Calculated properties

r2SCAN (on a learned potential's structures, which DFT didn't relax again where its forces were small, with any size correction from that potential's own relaxations) predicts that HfZr2O6 in Pca21 (remark: here with no correction for the supercell's size) has a copper interstitial migration energy along the most favorable pathway of 0.93 eV.